Calculated properties

3C-SiC, Fe atom occupying a Si lattice site (FeSi), charge +1, 1 unpaired electron, no free-carrier scattering | HSE06 (partly with r²SCAN force constants) + T-matrix and Boltzmann transport (remark: the same calculation in r2SCAN missed its lab check on dopants that give free carriers; the defect's scattering is probably a little low; leaves out scattering by the defect's spin or reorientation; may not be converged in the phonon mesh; from a small supercell, whose images affect the defect strongly) | lattice thermal conductivity κL (300 K, 1e17 defects/cm³) 540 W/mK | lattice component of the thermal conductivity at 300 K with 1 × 10¹⁸ defects per cm³ 527 W/mK | phonon thermal conductivity at 300 K and a defect density of 1 × 10¹⁹ cm⁻³ 451 W/mK | lattice thermal conductivity κL (300 K, 1e20 defects/cm³) 271 W/mK | lattice thermal conductivity (LTC) with 1 × 10^21 defects/cm^3 at T = 300 K 124 W/mK